First-principles data

According to MACE-MPA-0 (machine-learned potential), the point defect N_O (site 2 of 3) in TeO2 [Ima2, #46] (1-in-32 replacement) has a substitution energy E_sub of 4.35 eV.

According to r2SCAN, the point defect Nb_V in VAl4O7 [Cmcm, #63] (1-in-4 replacement) has a substitution energy E_sub of 1.99 eV.

According to PBEsol, Ni substituting for Cr in C11b Cr2Al [I4/mmm] (1 in 18) has a substitution energy E_sub of -0.39 eV.

At the MACE-MPA-0 (machine-learned potential) level, the point defect Se_Br (site 2 of 3) in CuFeBr3I [P1, #1] (1-in-12 replacement) shows a substitution energy E_sub of 1.14 eV.

At the mBEEF level, Te substituting for As (site 2 of 2) in In4As3Sb [P-4m2] (1 in 12) (remark: doubtful: it includes the strain energy of another functional's geometry) shows a substitution energy E_sub of 0.07 eV.

At the r2SCAN level, the point defect Au_In (site 2 of 2) in In3Te4 [R-3m, #166] (1-in-12 replacement) (remark: doubtful: it includes the strain energy of another functional's geometry) shows a substitution energy E_sub of 1.34 eV.

According to rVV10, the point defect Zn_In in PtInF6 [C2/m, #12] (1-in-4 replacement) has a substitution energy E_sub of 0.51 eV.

According to PBEsol, the point defect P_O (next to 2 Ir) in Y2Ir2O7 [Fd-3m, #227] (1-in-28 replacement) has a substitution energy E_sub of 4.53 eV.

At the PET-MAD-S 1.6 (machine-learned potential) level, the point defect Mo_Rh in L12 TiRh3 (1-in-24 replacement) shows a substitution energy E_sub of 0.95 eV.

At the MACE-MPA-0 (machine-learned potential) level, the point defect Cd_Sb (next to 2 Se and 4 Te) in Ge2Sb2SeTe4 [Cm, #8] (1-in-8 replacement) shows a substitution energy E_sub of -0.45 eV.

According to PBEsol, the point defect Nb_Ti in TiV [P4/nmm, #129] (1-in-16 replacement) has a substitution energy E_sub of -0.02 eV.

According to r2SCAN, the point defect Cd_Cu in Cu (1-in-27 replacement) (remark: doubtful) has a substitution energy E_sub of 0.49 eV.

According to GAM, the point defect Hf_Sc in SrScSb [I4/mmm, #139] (1-in-10 replacement) (remark: doubtful: it includes the strain energy of another functional's geometry) has a substitution energy E_sub of 0.86 eV.

According to vdW-DF2, the point defect Bi_Se (site 7 of 10) in ZrSnPt3Se10 [P3m1, #156] (1-in-30 replacement) has a substitution energy E_sub of 0.35 eV.

According to HSE06, Nb substituting for W in Ra2ScWO6 [Fm-3m] (1 in 4) (remark: doubtful: it includes the strain energy of another functional's geometry) has a substitution energy E_sub of -3.13 eV.

According to PET-OMAD-S (machine-learned potential), Se substituting for Te in Pd2BiTe3 [P-3m1] (1 in 18) has a substitution energy E_sub of 0.04 eV.

According to WC, the point defect Bi_Ti in Ti3AuH3 [Pm-3n, #223] (1-in-12 replacement) (remark: doubtful: it includes the strain energy of another functional's geometry) has a substitution energy E_sub of 2.71 eV.

According to PBEsol, the point defect Ga_Sb in Hf2GeSb [R3m, #160] (1-in-13 replacement) has a substitution energy E_sub of 1.51 eV.

According to r2SCAN+D3(BJ)-ATM, the point defect Ca_In in inverse perovskite Ti3InN (1-in-8 replacement) (remark: doubtful) has a substitution energy E_sub of 2.94 eV.

According to PET-OMat-S (machine-learned potential), the point defect Pb_In (10-fold site) in BaLa3In2 [Pmc2_1, #26] (1-in-8 replacement) has a substitution energy E_sub of -0.33 eV.

According to r2SCAN+D3(BJ), the point defect Te_Se (site 1 of 5) in Mg2Cd4SSe5 [Pm, #6] (1-in-10 replacement) (remark: doubtful: it includes the strain energy of another functional's geometry) has a substitution energy E_sub of 0.72 eV.

According to HSE06, the point defect Si_Ga (14-fold site) in Ru3PtGa4 [R-3m, #166] (1-in-16 replacement) has a substitution energy E_sub of -0.65 eV.

At the PET-OMAD-S (machine-learned potential) level, Ca substituting for Sr (3-fold site) in Sr5Pd2In [Fmmm] (1 in 20) shows a substitution energy E_sub of -0.05 eV.

At the r2SCAN level, the point defect Pt_Ni in Li2NiCuO4 [P2/m, #10] (1-in-4 replacement) shows a substitution energy E_sub of 1.07 eV.

According to PET-OMat-S (machine-learned potential), Zn substituting for Cu in NbIrCu4 [F-43m] (1 in 16) has a substitution energy E_sub of -0.41 eV.

At the r2SCAN level, the point defect Ni_Rh in IrRhCo2 [I-4m2, #119] (1-in-9 replacement) (remark: doubtful) shows a substitution energy E_sub of -0.15 eV.

According to PET-OMAD-S (machine-learned potential), the point defect Al_Mg (next to 6 Ga and 6 Mg) in Mg2Ga [P-62m, #189] (1-in-24 replacement) has a substitution energy E_sub of 0.22 eV.

At the PBEsol level, the point defect In_Al in UNi4Al [F-43m, #216] (1-in-4 replacement) shows a substitution energy E_sub of 0.66 eV.

At the r2SCAN+D3(BJ) level, the point defect Sc_Cu in anti-ReO3 Cu3N (1-in-24 replacement) (remark: doubtful) shows a substitution energy E_sub of -1.07 eV.

At the PBEsol level, the point defect Fe_Sn in CdSnPSb [I2_12_12_1, #24] (1-in-8 replacement) (remark: doubtful) shows a substitution energy E_sub of 1.12 eV.

At the SOGGA level, the point defect Fe_Si in orthorhombic Co2Si (1-in-8 replacement) (remark: doubtful: it includes the strain energy of another functional's geometry) shows a substitution energy E_sub of 2.25 eV.

According to r2SCAN, the point defect Ni_Pd (site 1 of 4) in Pd9Al2Bi [P4/mmm, #123] (1-in-36 replacement) has a substitution energy E_sub of 0.74 eV.